DFT results

Formula & Symmetry & Case & Method & Remark & Result \\
\hline
MnCoFe2Ni2 & P2/m, #10 & constrained to the MnCoPt2Ni2 lattice & PBEsol+SOC & - & density of states within about 0.2 eV of the Fermi level 1.113 states/eV per atom; largest spin moment on one atom 3.219 μB; largest orbital moment on one atom, in size 0.087 μB \\
Ti5Al2C3 & R-3m & +1% uniaxial strain along [11-20] & HISS & - & density of states within about 0.2 eV of the Fermi level 0.213 states/eV per atom; energy relative to the unstrained cell 1.498 meV/atom; uniaxial stress, positive in tension 3.697 GPa \\
Ta2SiGe3 & C2 & - & LAK & - & density of states within about 0.2 eV of the Fermi level 0.255 states/eV per atom \\
Nb2SiC & P6_3/mmc, #194 & (0001)-plane biaxial strain: +2%, cell clamped out of plane & PBEsol & - & density of states within about 0.2 eV of the Fermi level 0.369 states/eV per atom; energy relative to the unstrained cell 14.83 meV/atom; mean in-plane stress, positive in tension 8.435 GPa \\
UAuSb2 & P4/nmm, #129 & - & BEEF-vdW & not the ground state & density of states within about 0.2 eV of the Fermi level 1.499 states/eV per atom; spin polarisation near the Fermi level 85.63 %; largest spin moment on one atom 2.481 μB \\
V6O & P-31m, #162 & constrained to the Fe6O lattice & r2SCAN & - & density of states within about 0.2 eV of the Fermi level 1.278 states/eV per atom \\
Hf2VS4Se2 & Cm & - & vdW-DF-C09 & - & density of states within about 0.2 eV of the Fermi level 0.476 states/eV per atom; spin polarisation near the Fermi level 87.00 %; largest spin moment on one atom 1.183 μB \\
TaPtS2Se2 & P2/m, #10 & at p = 8 GPa & r2SCAN+rVV10 & - & density of states within about 0.2 eV of the Fermi level 0.550 states/eV per atom \\
Ca3TaO6 & C2/m & +4.5% biaxial strain in the (100) plane & r2SCAN & - & density of states within about 0.2 eV of the Fermi level 0.872 states/eV per atom; energy relative to the unstrained cell 33.28 meV/atom; mean in-plane stress, positive in tension 8.670 GPa \\
TiCo2NiSi5 & P3m1 & +1.6% uniaxial strain along [11-20], other dimensions held & PBEsol & - & density of states within about 0.2 eV of the Fermi level 0.418 states/eV per atom; energy relative to the unstrained cell 2.807 meV/atom; uniaxial stress, positive in tension 4.405 GPa \\
Sc4C2SbAs & P-6m2 & - & r2SCAN & - & density of states within about 0.2 eV of the Fermi level 0.271 states/eV per atom \\
Mn2Au4Ni3 & C2/m, #12 & - & HISS & - & density of states within about 0.2 eV of the Fermi level 0.233 states/eV per atom; spin polarisation near the Fermi level -9.38 %; largest spin moment on one atom 4.423 μB \\
NiGe2 & C2/m, #12 & +3% [100] uniaxial strain, lateral dimensions fixed & r2SCAN & - & density of states within about 0.2 eV of the Fermi level 0.329 states/eV per atom; energy relative to the unstrained cell 7.496 meV/atom; uniaxial stress, positive in tension 5.331 GPa \\
CoSn & Pm-3m, #221 & - & r2SCAN-L & - & density of states within about 0.2 eV of the Fermi level 0.668 states/eV per atom; mean Fermi velocity 3.134 10⁵ m/s; spin polarisation near the Fermi level -40.48 %; largest spin moment on one atom 0.979 μB \\
Ta5W4 & I4/mmm, #139 & - & r2SCAN & - & density of states within about 0.2 eV of the Fermi level 0.794 states/eV per atom \\
TiBrI2 & Ama2, #40 & +3% [010] uniaxial strain, lateral dimensions fixed & vdW-DF-cx & doubtful: the k-mesh, or the interpolation on it, may be too coarse & density of states within about 0.2 eV of the Fermi level 1.198 states/eV per atom; spin polarisation near the Fermi level 83.65 %; largest spin moment on one atom 0.455 μB \\
Ir4CoAl5 & P4/mmm, #123 & - & PBEsol & - & density of states within about 0.2 eV of the Fermi level 0.234 states/eV per atom; spin polarisation near the Fermi level 0.37 %; largest spin moment on one atom 0.295 μB \\
NbCoSe2 & P-4m2, #115 & (001) biaxial strain, ε = +3.6% & rVV10 & - & density of states within about 0.2 eV of the Fermi level 0.827 states/eV per atom; mean Fermi velocity 1.553 10⁵ m/s; spin polarisation near the Fermi level -5.05 %; largest spin moment on one atom 0.876 μB; magnetocrystalline anisotropy per volume (positive for an easy axis) -0.280 MJ/m³; orbital moment of the most magnetic element 0.037 μB \\
Ta2NbW2Mo4 & C2/m, #12 & - & rVV10 & - & density of states within about 0.2 eV of the Fermi level 0.438 states/eV per atom \\
UNiC2 & P4/nmm & - & PBEsol & - & density of states within about 0.2 eV of the Fermi level 1.283 states/eV per atom; spin polarisation near the Fermi level 2.31 %; largest spin moment on one atom 0.265 μB \\
Au5Li4 & I4/mmm, #139 & - & LDA (VWN) & doubtful & density of states within about 0.2 eV of the Fermi level 0.344 states/eV per atom \\
Sn2Te & P6_3/mmc, #194 & - & AM05 & doubtful & density of states within about 0.2 eV of the Fermi level 0.552 states/eV per atom \\
TaMoN2 & Pmma, #51 & - & TM & - & density of states within about 0.2 eV of the Fermi level 0.473 states/eV per atom \\
Cu2AgIn4 & R-3m & - & HSE06 & - & density of states within about 0.2 eV of the Fermi level 0.328 states/eV per atom \\
Pt5LiAg2 & I4/mmm, #139 & (001) biaxial strain, ε = -3% & r2SCAN & - & density of states within about 0.2 eV of the Fermi level 0.600 states/eV per atom; energy relative to the unstrained cell 25.19 meV/atom; mean in-plane stress, positive in tension -9.273 GPa \\
Pd3Zn2In & P4/mmm & - & r2SCAN-L & - & density of states within about 0.2 eV of the Fermi level 0.376 states/eV per atom \\
LaZnIn & P6_3mc, #186 & - & LAK & - & density of states within about 0.2 eV of the Fermi level 0.124 states/eV per atom \\
In2AlS4 & I-4, #82 & - & r2SCAN & - & density of states within about 0.2 eV of the Fermi level 0.338 states/eV per atom \\
V3Al & Pm-3n & +1.5% biaxial strain in the (001) plane & MS2 & - & density of states within about 0.2 eV of the Fermi level 1.562 states/eV per atom \\
YScAl6 & P4/mmm, #123 & - & r2SCAN & - & density of states within about 0.2 eV of the Fermi level 0.293 states/eV per atom \\
Si5C2Ge3 & R3m & +6.75% shear strain between [11-20] and [1-100] & GFN1-xTB (tight binding) & - & density of states within about 0.2 eV of the Fermi level 0.116 states/eV per atom \\
RuAg3Cu4 & P2/m, #10 & - & PBEsol & - & density of states within about 0.2 eV of the Fermi level 0.417 states/eV per atom; shear modulus (Hill average) 56.22 GPa; Young's modulus (Hill average) 151.1 GPa; Poisson's ratio (Hill average) 0.344; longitudinal speed of sound in a polycrystal 4.794 km/s; transverse speed of sound in a polycrystal 2.339 km/s \\